Calculated properties

Fr2RbGdCl6 (Fm-3m) / r2SCAN+rVV10 / energy above hull (E_hull): 25 meV per atom / ρ: 4.05 g/cm^3 / formation energy with SOC: -2.477 eV per atom
BaMg2Au2Ga2 (R-3m) / r2SCAN meta-GGA / width of the photon-energy range with hyperbolic dispersion: 0.00 eV / average interband contribution to Im(ε) in the 800–2500 nm range: 25
YSbSe3 (R-3) / r2SCAN+rVV10 / m_e* (∥ ab): 0.90 m0 / effective electron mass in the c direction: 0.37 m0
MnTiO3 (Pnma) / HSE06 hybrid DFT / calculated bandgap energy: 2.89 eV
C19H16N2O4 (P1) / r2SCAN+rVV10 / G: 8.6 GPa / modulus of elasticity in tension: 22.4 GPa / ν: 0.30 / ρ: 1.51 g/cm^3 / inverse volume compressibility: 13.2 GPa / universal anisotropy: 12
RaPa4O10 (I4/mmm) / r2SCAN meta-GGA / net spin moment: 0.00 μB per atom
FrEuF3 (Pm-3m) / r2SCAN+U / average spin moment per Eu atom including induced moments: 6.99 Bohr magnetons
PbHg4F10 (I4/m) / r2SCAN meta-GGA / splitting of the top two valence bands: 0.95 eV
C14H14CdN2O5 (P-1) / r2SCAN+SOC / bandgap (r2SCAN, SOC included): 3.55 eV
Sc6Ru5Pt (Immm) / r2SCAN meta-GGA / Fermi-level density of states: 0.52 per eV per atom
defect stannite ZnIn2Se4 (I-42m) / r2SCAN+rVV10 / energy above hull (E_hull): 0.0 meV per atom / atomisation energy per atom: 3.28 eV per atom / ρ: 5.39 g/cm^3 [lab value: ZnIn2Se4 (defect chalcopyrite, I-4): density = 5.44 g/cm³]
B2 SmCd / r2SCAN meta-GGA / dip position in the reflection spectrum: 430 nm / reflectivity at the dip: 44 %
V4Co5As5 (I-4) / r2SCAN meta-GGA / V_zz(V): 0.67 ×10²¹ V/m² / V quadrupolar asymmetry parameter η_Q: 0.61 / V quadrupolar coupling magnitude: 0.843 MHz / highest ν_NQR(V): 0.174 MHz
LuSc(BO3)2 (R-3) / r2SCAN meta-GGA / n(B 2p) per atom summed over filled states: 1.0 / B 2p-band center vs. VBM (occupied states): -4.45 eV / n(O 2p) per atom summed over filled states: 4.9 / O 2p-band center vs. VBM (occupied states): -2.70 eV
Sr13Ni2 (P-1) / r2SCAN meta-GGA / bulk modulus: 14 GPa
K2TeI6 (P2_1/c) / r2SCAN+rVV10 shifted to the HSE06 gap / RI at 589 nm (almost normal to the bc plane): 3.05 / RI at 589 nm (along b): 3.05 / refractive index at 589 nm at 5° to the c axis: 3.10
C14H12O2Se (C2/c) / r2SCAN+rVV10 / B/G ratio: 2.78 / speed of longitudinal sound waves: 3.45 km s⁻¹ / transverse elastic wave velocity v_t: 1.70 km s⁻¹ / mean acoustic wave velocity: 1.91 km s⁻¹ / Debye temperature: 267 K / minimum lattice thermal conductivity κ_min: 0.84 W/(m·K)
C6H18FeHgN4Sb2Se5 (P-1) / r2SCAN+rVV10 / formation energy per atom: -0.21 eV per atom
MgPd9Zn2 (P4/mmm) / r2SCAN meta-GGA / formation energy per atom: -0.36 eV per atom
CoCN2 (P6_3/mmc) / HSE06 hybrid DFT / calculated bandgap energy: 3.20 eV
YIr2In5 (Immm), Ir-193 Mossbauer data / r2SCAN meta-GGA / δ(Ir) relative to metallic Ir: -0.11 mm/s
Ba8Bi3PBr4 (R-3m) / r2SCAN+rVV10 / first-neighbor distance r(Ba–P): 3.26 angstrom / first-neighbor distance r(Ba–Bi): 3.41 angstrom / first-neighbor distance r(Ba–Br): 3.49 angstrom
CrAlP (I4mm) / r2SCAN shifted to the HSE06 gap / calculated blueshift of the absorption onset from the bandgap: 0.41 eV / E_onset (direct absorption, α = 10/μm): 1.42 eV / direct absorption coefficient at 589 nm: 33 per μm / ideal solar cell efficiency for a 0.5 μm thick absorber with direct absorption only: 14.0 %
Y2Ga3Si (Pmm2) / r2SCAN meta-GGA / R(450 nm): 50 % / R(550 nm): 58 % / R(633 nm): 60 % / R(650 nm): 59 %
ScHfMn4 (F-43m) / r2SCAN meta-GGA / n(Sc 3d) per atom summed over filled states: 2.0 / centroid of the occupied Sc 3d PDOS (E_F = 0): -1.68 eV / n(Hf 5d) per atom summed over filled states: 3.3 / centroid of the occupied Hf 5d PDOS (E_F = 0): -1.86 eV / n(Mn 3d) per atom summed over filled states: 5.7 / centroid of the occupied Mn 3d PDOS (E_F = 0): -2.81 eV
Ca3CuGe3 (C2/m) / r2SCAN meta-GGA / unscreened Drude plasma energy: 2.66 eV / lowest bare plasma energy over all polarisations: 1.72 eV / ħω of the lowest plasmon: 13.87 eV / solar absorptance of an opaque sample: 57 % / T_lum (film thickness 10 nm): 26 % / width of the photon-energy range with hyperbolic dispersion: 0.22 eV
LaAgSi (Immm) / r2SCAN meta-GGA / dip position in the reflection spectrum: 400 nm / reflectivity at the dip: 35 %
Sc7C2Bi3 (Cmmm) / r2SCAN meta-GGA / Fermi-level density of states: 0.46 per eV per atom
Ni12PtSb3 (P4/mmm), Sb-121 Mossbauer data / r2SCAN meta-GGA / mean IS (vs. InSb): 3.06 mm/s
GeSi (P-6m2) / r2SCAN meta-GGA / cell volume per atom: 21.3 Å^3/atom
Ag2CuSbSe4 (I-42m) / r2SCAN+rVV10 / n(Ag 4d) per atom summed over filled states: 9.8 / centroid of the occupied Ag 4d PDOS (E_F = 0): -3.82 eV / n(Cu 3d) per atom summed over filled states: 9.7 / centroid of the occupied Cu 3d PDOS (E_F = 0): -2.19 eV / n(Sb 5s) per atom summed over filled states: 1.6 / centroid of the occupied Sb 5s PDOS (E_F = 0): -10.67 eV
K6Na3GaP4 (P6_3/mmc) / r2SCAN+rVV10 / formation energy per atom: -0.52 eV per atom